First-principles data

crystal & space group & case & functional & remark & effective mass of electrons [m_e] \\
\hline
demicheleite-(Br) (BiSBr) & - & +2.25% uniaxial strain along [010] & LDA & - & 0.36 \\
InAlP2 & P-4m2 & - & PBEsol+D3(BJ) & - & 0.15 \\
ordered MoSe$_{0.25}$Te$_{1.75}$ & P3m1 & - & r²SCAN & doubtful & 0.82 \\
HfO2 & P42/nmc & - & LDA+U & - & 0.86 \\
KNaH4N2 & Pm & at 4.5 GPa & LDA & doubtful: the cell isn't fully relaxed & 0.39 \\
ordered Ge$_{0.5}$Si$_{0.5}$O$_{2}$ & Cc & -1% biaxial strain in the (100) plane & PBEsol & - & 0.53 \\
ordered In$_{0.75}$Ga$_{0.25}$P & P$\bar{4}$3m & +2.4% biaxial strain in the (111) plane, other dimensions held & PBE & doubtful: the gap is so narrow that the bands may be inverted & 0.03 \\
Ba$_{2}$ZrTiO$_{6}$ & P4/mmm & -2% uniaxial strain along [001] & PBEsol & - & 0.58 \\
ordered Mg$_{0.5}$Zn$_{0.5}$O & R3m & - & r²SCAN & - & 0.29 \\
marcasite-type RuAs2 & Pnnm & - & PBEsol & - & 0.72 \\
B1 SrTe & - & +1.5% biaxial strain in the (001) plane & SCAN & doubtful & 0.37 \\
WS$_{2}$ & P6$_{3}$/mmc & - & GFN1-xTB (tight binding) & doubtful & 0.87 \\
ordered Sc$_{0.8}$In$_{0.2}$N & R$\bar{3}$m & - & PBE & - & 0.39 \\
Hf3ZrO8 & P-42m & - & PBE & - & 0.91 \\
YScIn$_{2}$N$_{4}$ & Cm & +1.5% shear strain between [001] and [010] & r²SCAN & - & 0.18 \\
CaCdAsI & Pmm2 & at 1 GPa & PBE+D3(BJ) & - & 0.21 \\